Computed values

According to r2SCAN molecular dynamics, the recoil ejection of Cu from the surface of initially clean Cu(111) with 9.1 Cl atoms added per nm² (0 K, 0.66 nm² cell, one trajectory: Cu kicked outward along the normal with 7.485 eV, 9 Cu-Cu and 3 Cu-Cl bonds to the surface, 1.60 Å below the topmost atom) has a height gained by the copper atom after 10.59 fs of 0.50 Å, a height gained by the copper atom after 22.43 fs of 1.04 Å, a height gained by the copper atom after 35.12 fs of 1.58 Å, a height gained by the copper atom after 45.98 fs of 2.03 Å, a height gained by the copper atom after 59.4 fs of 2.56 Å and a height gained by the copper atom after 71.32 fs of 3.01 Å.